Calculations on ZrTi$_{2}$NiPd$_{3}$As$_{4}$ (No. 6) with r2SCAN yield a formation energy of -0.78 eV/atom.

Calculations on Ga$_{2}$VBr$_{8}$ (No. 12) with r2SCAN+U+rVV10 yield a formation energy of -1.00 eV/atom.

With r2SCAN, we obtain for LaNiPt (No. 187) a formation energy of -0.79 eV/atom.

Calculations on Cs2HgPtCl6 (I4/mmm) with r2SCAN+rVV10 yield a formation energy of -1.44 eV/atom.

With r2SCAN+U, we obtain for Ca$_{3}$V$_{10}$O$_{25}$ (No. 1) a formation energy of -2.60 eV/atom.

Calculations on K$_{2}$AgPbF$_{6}$ (No. 14) with r2SCAN yield a formation energy of -2.36 eV/atom.

With r2SCAN+rVV10, we obtain for Rb$_{3}$AgTe$_{2}$ (No. 167) a formation energy of -0.93 eV/atom.

Calculations on ScRhGe (No. 46) with r2SCAN yield a formation energy of -1.06 eV/atom.